Task: estimate the DFT-PBEsol result for a slab model of the (110) surface of CuTiHf (about 11 Å thick).
Answer: a-axis length 4.297 Å, unit-cell edge length b 10.68 Å, average nearest-neighbor distance 2.612 Å and thickness d from the bottommost to the topmost atom 8.543 Å

Q: What does DFT (r2SCAN) give for a neutral vacant gold site (site 1 of 4) in SnInAu (space group Cm, no. 8) (36-atom cell, from the pure elements)?
A: The defect formation energy is 1.07 eV.

Task: estimate the r2SCAN+rVV10+SOC result for In4AlP2Sb3 (space group Cm).
Answer: calculated band gap E_g 0.23 eV

Task: estimate the DFT-PBEsol result for a neutral H interstitial in AlGa (space group R-3m) (under -1.5% of biaxial strain in the (0001) plane ({111} on the underlying cubic axes), 32-atom cell).
Answer: maximum atomic displacement in the host lattice 0.214 Å

Task: estimate the hybrid DFT (HSE06) result for the (100) surface of MnNiP (space group P4/nmm) (8.4 Å film).
Answer: total magnetic moment per atom 1.33 μB/atom

Task: estimate the DFT (r2SCAN) result for indium incorporated on the zinc sublattice (next to 4 Ag and 8 Zn) in Zn5Ag4 (space group I4/mmm, no. 139) (1 in 15).
Answer: energy of substitution 0.38 eV

Q: What does HSE12s give for MoTiHf2Si2 (space group P2_1/m, no. 11)?
A: The DOS within ~0.4 eV of E_F is 0.508 states/eV per atom.

Task: estimate the hybrid DFT (HSE06) result for a neutral vacant nitrogen site in Zn2AcPN4 (space group I-42m, no. 121) (32-atom cell).
Answer: calculated maximum bandgap in the neighbourhood of the Fermi energy 1.876 eV and calculated electronic gap between occupied and empty levels 0.000 eV

Task: estimate the HISS result for an ultrathin sheet of GaRhSe3.
Answer: calculated maximum bandgap in the neighbourhood of the Fermi energy 1.959 eV and calculated electronic gap between occupied and empty levels 1.959 eV

Q: What does DFT (LDA) give for In5YCa4(110) surface (space group P4/mmm, no. 123) (5.4 Å film)?
A: The WF is 3.42 eV.

Q: What does DFT (r2SCAN) give for the (010) surface of SnGeTe2 (space group Cm) (4.3 Å film)?
A: The calculated band gap E_g is 1.04 eV.

Q: What does DFT (r2SCAN) give for WTi2(110) surface (space group I4/mmm, no. 139) (6.8 Å film)?
A: The surface energy σ is 2.31 J m-2.